{"compound": "α-aluminium oxide", "space_group": "R-3c", "system": "Hf-Zn pair (HfAl–ZnAl), charge -1, spin 1/2, about C1 symmetry, nucleus: Al with 6 O at 1.78 to 2.01 Å, 3.63 Å from the atom with the most spin", "method": "DD-PBE0 on HSE06 geometries", "remark": "the isotropic part lacks core polarization", "isotropic ²⁷Al hyperfine coupling a [MHz]": 30.3, "axial ²⁷Al hyperfine coupling b (A∥ = a + 2b) [MHz]": 1.31}
{"compound": "aluminum nitride (AlN)", "system": "Mn dopant on an Al site (MnAl), charge +1, spin 3/2, about Cs symmetry, nucleus: Al with 4 N at 1.87 to 1.89 Å, 3.16 Å from the atom with the most spin, mean of 2 alike", "method": "PBEsol on HSE06 geometries", "remark": "the isotropic part lacks core polarization", "isotropic ²⁷Al hyperfine coupling a [MHz]": 7.75, "axial ²⁷Al hyperfine coupling b (A∥ = a + 2b) [MHz]": 0.88}